First-principles data

Compound; Symmetry; Case; Method; Remark; Spin-up minus spin-down electron count in the atom's Voronoi cell [electrons]
ordered Hf0.5Zr0.5O2; Pc; Hf-site W paired with an O-site vacancy, polar orthorhombic phase, Hf and Zr in alternate (001) planes, charge 0, spin 1, on the O site with 2 Hf and 2 Zr at a mean 2.19 Å, about C1 symmetry, nucleus: Hf with 7 O at 2.05 to 2.25 Å, 3.49 Å from the atom with the most spin; r2SCAN on HSE06 geometries; -; 0.005
monoclinic zirconia; P2_1/c; Zr-site Pd, charge +1, spin 1/2, about C1 symmetry, nucleus: Zr with 7 O at 2.05 to 2.36 Å, 2.36 Å from the atom with the most spin; PBEsol on HSE06 geometries; a lower, rearranged state exists; -0.009
tetragonal strontium titanate; -; Ti-site Pt, charge -1, spin 1/2, about C1 symmetry, nucleus: Ti with 6 O at 1.79 to 2.03 Å, 3.93 Å from the atom with the most spin; DD-PBE0 on HSE06 geometries; some of the distortion may be the host's own; 0.051
zinc-blende SiGe; F-43m; Ir on Si's site, an ordered alloy, charge 0, spin 1/2, about C3v symmetry, nucleus: Ge with 4 Si at 2.40 Å, 5.99 Å from the atom with the most spin, mean of 3 alike; DD-PBE0 on HSE06 geometries; -; 0.022